Calculated properties

gas-phase insertion Ni(tmeda)Cl2 + SiCl2 → Ni(SiCl3)(tmeda)Cl, tmeda: tetramethylethylenediamine / ωB97M-V//ωB97X-D3(BJ) (remark: this method missed its lab check on transition metals' reaction enthalpies; a ground state's spin is unsure) / enthalpy change of the reaction at 298 K: -133.5 kJ/mol / reaction free energy ΔG at 100 °C and 1 bar: -65.6 kJ/mol / reaction free energy ΔG at 200 °C and 1 bar: -46.3 kJ/mol / reaction free energy ΔG at 300 °C and 1 bar: -27.0 kJ/mol / reaction free energy ΔG at 400 °C and 1 bar: -7.7 kJ/mol
homogeneous gas-phase protolytic reaction between Sc(OH)2Cl and H2O producing Sc(OH)3 and HCl / PBE0-D3(BJ)//ωB97X-D3(BJ) (remark: the same calculation in ωB97M-V missed its lab check on transition metals' reaction enthalpies; a structure keeps a stray imaginary mode) / enthalpy change of the reaction at 298 K: 53.0 kJ/mol
homogeneous gas-phase protolytic reaction between Ru(OH)2Cl2 and H2O producing Ru(OH)3Cl and HCl / r2SCAN-D4//ωB97X-D3(BJ) (remark: the same calculation in ωB97M-V missed its lab check on transition metals' reaction enthalpies) / enthalpy change of the reaction at 298 K: 15.6 kJ/mol
gas-phase reaction CH2CHNCCH2 → CH2CNH + C2H2 / PBE0-D3(BJ) (remark: not checked against measurements) / reaction enthalpy ΔrH at T = 298 K: 168.2 kJ/mol / reaction entropy at 298 K and 1 bar: 145 J/(mol K)